First-principles data

amorphous HfO2 with 6.7 F per nm², reaction [C2H6N]* + MoO2Cl2 → Cl* + [C2H6N]MoO2Cl at a full inhibitor layer of (dimethylamino)trimethylsilane (bound by SiMe3(NMe2) + F* → C2H6N* + SiC3H9F; 2.5 per nm²), less one molecule per cell,, 1.19 nm² cell by r2SCAN+rVV10 (remark: not checked against measurements; one patch of a glass that a learned potential made; the slab has a lower form) => ΔETS (vs. separated reactants) 0.74 eV, surface reaction barrier starting from the adsorbed state 2.17 eV
Ru(0001) (clean surface), reaction [C4H9S]* + Al(iBu)3 → iBu* + [C4H9S]Al(iBu)2 (Al(iBu)3 = triisobutylaluminium) at a full inhibitor layer of butanethiol (bound by BuSH → C4H9S* + ½ H2; 5.7 per nm²), in-plane cell area 1.57 nm², pressure of the gas 10 Pa by transition-state theory on optB88-vdW//r2SCAN+rVV10 (remark: not checked against measurements; a surface atom is drawn up, over an unknown barrier; an inhibitor lifts off the surface, over an unknown barrier; from a constrained structure, not a true saddle; with estimated vibrations) => decadic logarithm of the rate coefficient in s⁻¹ for reaction out of the adsorbed state at 250 °C -34.7
clean TiN(100) surface, reaction [C4H9S]* + MoO2Cl2 → Cl* + [C4H9S]MoO2Cl at a full inhibitor layer of butanethiol (bound by BuSH → C4H9S* + ½ H2; 5.6 per nm²), surface cell area 1.78 nm² by r2SCAN+rVV10 (remark: not checked against measurements; other bonds change too; the reference layer relaxed to a lower form) => net reaction energy with reactants and products at infinite separation 1.21 eV
amorphous SiO2 surface bearing 4.1 OH groups per nm², reaction [C6H6O3P]* + Ru(tmm)(CO)3 → [C6H6O3P]Ru(tmm)(CO)2* + CO (Ru(tmm)(CO)3 = tricarbonyl(trimethylenemethane)ruthenium) at a full inhibitor layer of phenylphosphonic acid (bound by PhPO3H2 + OH* → PC6H6O3* + H2O; 3.4 per nm²), less one molecule per cell,, in-plane cell area 1.45 nm², pressure of the gas 10 Pa by transition-state theory on ωB97M-V//r2SCAN+rVV10 (remark: not checked against measurements; an unconfirmed saddle; one patch of a glass that a learned potential made; the slab has a lower form; with estimated vibrations) => base-10 logarithm of the per-site net rate in s⁻¹ at 150 °C, assuming no competing reactions -10.8, base-10 logarithm of the per-site net rate in s⁻¹ at 250 °C, assuming no competing reactions -8.8, base-10 logarithm of the per-site net rate in s⁻¹ at 350 °C, assuming no competing reactions -7.5
a-Si3N4 surface bearing 4.3 NH2 groups and 4.3 NH groups per nm², reaction APTES → SiC9H23NO3* (in which the surface's N-Si bond parts; APTES = (3-aminopropyl)triethoxysilane), in-plane cell area 1.16 nm², pressure of the gas 10 Pa by transition-state theory on ωB97M-V//r2SCAN+rVV10 (remark: r2SCAN+rVV10 missed its lab check on sticking probabilities; its edge-sharing tetrahedra may be unusually reactive; one patch of a glass that a learned potential made; other bonds change too; the slab has a lower form) => lg(k_rev/s⁻¹), T = 250 °C -2.4
W(110) (clean surface), bis(cyclopentadienyl)dihydridomolybdenum adsorbed on a full inhibitor layer of aniline (bound by aniline → C6H6N* + ½ H2; 2.7 per nm²), in-plane cell area 1.48 nm², pressure of the gas 10 Pa by transition-state theory on optB88-vdW//r2SCAN+rVV10 (remark: not checked against measurements; with estimated vibrations) => log10 of the equilibrium fractional coverage by the intact molecule at 250 °C, ignoring reactions -4.3
AlN(0001), with NH2 on three in four of the top Al atoms and NH3 on the rest, carrying the product of N-H* + MoOF4 → N-MoOF3* + HF, reaction MoOF3* + H2 → MoHOF2* + HF, 1.00 nm² cell, gas at 10 Pa by transition-state theory on HSE06-D3(BJ)//r2SCAN+rVV10 (remark: not checked against measurements; the polar slab has an unscreened field; the precursor's own reaction is doubtful; the reference surface relaxed to a lower form) => base-10 logarithm of the per-site net rate in s⁻¹ at 150 °C, assuming no competing reactions -13.5, base-10 logarithm of the per-site net rate in s⁻¹ at 250 °C, assuming no competing reactions -10.5, base-10 logarithm of the per-site net rate in s⁻¹ at 350 °C, assuming no competing reactions -8.4, base-10 logarithm of the per-site net rate in s⁻¹ at 450 °C, assuming no competing reactions -6.9
bare amorphous Al2O3, reaction Ru(dmbd)(CO)3 → RuC9H10O3* (in which its C bonds to the surface's O; Ru(dmbd)(CO)3 = tricarbonyl(2,3-dimethylbutadiene)ruthenium), 1.11 nm² cell by r2SCAN+rVV10 (remark: one patch of a glass that a learned potential made) => r(C–O) for the bond formed, product structure 1.37 Å